First-principles data

SCAN0 predicts that a neutral Hf-on-vanadium antisite defect in VHfO4 in P2/c (24-atom host supercell) has a computed electronic gap between occupied and empty levels of 3.976 eV, a total magnetic moment per cell of 3 μ_B and a maximum site-projected spin moment of 1.004 μ_B.

r2SCAN gives MoW3S6Se2 in P-6m2 a computed electronic gap between occupied and empty levels of 0.171 eV.

HSE06 predicts that a neutral P vacancy (site 3 of 3) in In6P3As2Sb in Pm (24-atom cell) (remark: doubtful: the moment doesn't fit the electron count, so bands are partly filled on this k-mesh) has a computed electronic gap between occupied and empty levels of 0.000 eV, a total magnetic moment per cell of 0.750 μ_B and a maximum site-projected spin moment of 0.097 μ_B.

HSE06 gives Ga-site Si (site 5 of 5) in Ga5InAs4Sb2 in P3m1 (1-in-15 replacement) a computed electronic gap between occupied and empty levels of 0.000 eV.

HSE06 predicts that Ga substituting for Cd (site 1 of 3) in Cd3Zn3Se2Te4 in P3m1 (1 in 12) has a computed electronic gap between occupied and empty levels of 0.000 eV.

HSE06 predicts that Sn-site Bi in Sn3TiS7Se in R3m (1-in-6 replacement) has a computed electronic gap between occupied and empty levels of 0.000 eV.

PBEsol gives Sb-site Te (next to 4 Ga) in AlGa3Sb4 in Amm2 (1-in-16 replacement) a computed electronic gap between occupied and empty levels of 0.000 eV.

HSE06 gives Al-site Ge in AlCr5 in Cmmm (1-in-4 replacement) (remark: doubtful: the moment doesn't fit the electron count, so bands are partly filled on this k-mesh) a computed electronic gap between occupied and empty levels of 0.000 eV, a total magnetic moment per cell of 12.25 μ_B and a maximum site-projected spin moment of 3.236 μ_B.

r2SCAN+rVV10 predicts that In-site Pt in wolframite NbInO4 (1-in-8 replacement) has a computed electronic gap between occupied and empty levels of 0.713 eV.

GAM predicts that TaNbP2 in C2 has a computed electronic gap between occupied and empty levels of 0.000 eV.

rVV10 predicts that Sb-site Sn in Bi2Sb2S3 in R-3m (1-in-8 replacement) has a computed electronic gap between occupied and empty levels of 0.000 eV.

HSE06 predicts that Ba2FeGe2O7 in P-421m has a computed electronic gap between occupied and empty levels of 2.195 eV and a maximum site-projected spin moment of 3.482 μ_B.

LDA predicts that a neutral vacancy on the Pb sublattice (next to 4 S and 2 Se) in SnPbSSe in P2/m (32-atom host supercell) has a computed electronic gap between occupied and empty levels of 0.000 eV.

PBEsol0 predicts that Ag substituting for Cd in Na2YbCdSb2 in Pmc21 (1 in 4) (remark: 4f levels left out) has a computed electronic gap between occupied and empty levels of 0.000 eV.

HSE06 gives In2NP in Cm a computed electronic gap between occupied and empty levels of 0.000 eV.

HSE06 gives As-site S (site 2 of 2) in In4As3Sb in Pmm2 (1-in-12 replacement) a computed electronic gap between occupied and empty levels of 0.000 eV.